Simulation summary

Compound; Space group; Method; Result
IrAu4Zn5; P4/m; r2SCAN meta-GGA; "density ρ 14.24 g/cm³; energy relative to competing phases 3 meV/atom; crystal binding energy relative to isolated atoms 3.04 eV atom⁻¹; DOS at EF 0.26 per eV per atom"
YTeI; C2/m; HSE06 hybrid DFT; theoretical min. direct gap 1.75 eV
MgGaSe2Br; P3m1; r2SCAN+rVV10; total magnetic moment per atom 0.00 Bohr magnetons per atom
Li3AsSe3; R3m; HSEsol; "theoretical min. direct gap 2.72 eV; density ρ 3.75 g/cm³; energy relative to competing phases 43 meV/atom"
Cs2MgSiTe4; I-42m; r2SCAN+rVV10; average volume per atom 37.2 Å³ per atom
Mg2CoH5 (dimagnesium cobalt pentahydride); Cmcm; r2SCAN meta-GGA; total magnetic moment per atom 0.00 Bohr magnetons per atom
La9Ni2Sb3As6; P-3m1; r2SCAN meta-GGA; incompressibility 73 GPa
Ti2B5; C2/m; GGA-PBE; heat of formation -0.87 eV atom⁻¹